According to rev-vdW-DF2, the band of the Si-H stretch of SiH2 bonded to two Si (the higher in wavenumber of 2 such; one mode per cell) at the reacting site before the step H* + H* → H2(g) (with both atoms from the first of two neighbouring top atoms that aren't dimerised (SiH-H and GeH-H); each site atom also has an outer H) on H-covered Si(001)-2×1 (2.4 nm² cell) has a harmonic wavenumber of 2127 cm-1.